DFT results

When Sc on Hf's site next to interstitial H in HfO2 (Pca21) (charge -1, spin 1/2, about C1 symmetry, nucleus: Sc with 7 O at 2.11 to 2.31 Å and 1 H at 2.39 Å, part of the defect, 2.39 Å from the atom with the most spin) is calculated with DD-PBE0 on HSE06 geometries (remark: transition-metal guests' couplings missed their lab check; this charge is never the stable one; the electron may be partly the host's own), the isotropic ⁴⁵Sc hyperfine coupling a is -3.77 MHz and the axial ⁴⁵Sc hyperfine coupling b (A∥ = a + 2b) is -0.51 MHz.